Computed values

With PBEsol, we obtain for a (1 0 0)-oriented surface of tetragonal Ni5Pd2Fe (I4/mmm, no. 139) (3.6 Å slab) a net magnetic moment μ of 0.9 μB per atom.

With HSE06, we obtain for phosphorus on the carbon site (P_C) (site 3 of 5) in monoclinic TiSi4C5 (Cm, no. 8) (6.67% P-doped) (remark: doubtful) a net μ_spin per cell of 0.250 Bohr magnetons and a highest spin moment of any atom of 0.070 Bohr magnetons.

With HSE06, we obtain for neutral oxygen at an interstitial site (O_i) in orthorhombic PdPtTi2 (Cmmm, no. 65) (cell size N_atoms = 32) a density of states N(E) averaged over approximately EF ± 0.4 eV of 0.780 states/eV per atom.

With HSE12, we obtain for a (100)-oriented slab of Al6Ni3PtCo2 (~12 Å thick ({102} of the parent tetragonal lattice), outermost Co replaced by Ir) a density of states N(E) averaged over approximately EF ± 0.2 eV of 0.248 states/eV per atom, a spin polarization around the Fermi energy of 0.57 % and a highest spin moment of any atom of 1.499 Bohr magnetons.

With r²SCAN, we obtain for orthorhombic B5P2AsSb2 (Imm2, no. 44) a unit-cell parameter a of 3.433 Å, a unit cell dimension b of 3.435 Å and a unit-cell parameter c of 24.52 Å.

With optPBE-vdW, we obtain for tetragonal FeRu2HfC (P4/mmm, no. 123) a density of states N(E) averaged over approximately EF ± 0.4 eV of 0.509 states/eV per atom.

With PET-OMat-S (machine-learned potential), we obtain for orthorhombic VTi2Si3 (Amm2, no. 38) a Voigt–Reuss–Hill shear modulus of 72.19 GPa, a VRH-averaged elastic modulus E of 185.7 GPa, a Poisson's ratio (Hill) of 0.286, a speed of sound (longitudinal, polycrystalline) of 7.282 km/s, a polycrystalline shear wave velocity of 3.986 km/s and an elastic-constant Debye temperature TD of 548.2 K.

With r2SCAN+rVV10, we obtain for chromium on the silicon site (Cr_Si) in β-cristobalite SiO2 (I-42d, no. 122) (on 1 of 16 sublattice sites) a substitution energy E_sub of 3.9 eV.

With PBEsol, we obtain for a (10-10)-oriented surface of rhombohedral NiPtFe2 (R-3m, no. 166) (4.5 Å slab) a work function φ of 5.0 eV.

With HSE06, we obtain for a (10-11)-oriented surface of rhombohedral Rh3Mg2Ge2 (R-3m, no. 166) (7.2 Å slab) (remark: doubtful) a density of states N(E) averaged over approximately EF ± 0.2 eV of 0.455 states/eV per atom.

With HSE03, we obtain for monoclinic AgMgSe2O6 (C2/m, no. 12) a density of states N(E) averaged over approximately EF ± 0.4 eV of 0.189 states/eV per atom.

Calculations on tetragonal NiCu5V2 (P-4m2, no. 115) with r²SCAN yield a D_calc of 8.428 g cm⁻³, a mean distance to the closest neighbouring atom of 2.461 Å, a unit-cell parameter a of 4.051 Å, a unit-cell parameter c of 5.742 Å, an average distance from Ni to its 12 nearest neighbors of 2.600 Å and an average distance from Cu to its 12 nearest neighbors of 2.611 Å.